First-principles data

formula & symmetry & theory & result \\
\hline
Ni$_2$C$_6$P$_2$O$_9$ & P-43m, cubic & r²SCAN+rVV10 & density ρ 1.94 g cm⁻³; energy relative to competing phases 454 meV/atom; crystal binding energy relative to isolated atoms 5.62 eV/atom \\
W$_2$V$_2$TaSi$_{10}$(100) surface & C2, monoclinic & r2SCAN & surface formation energy 2.26 J/m^2 \\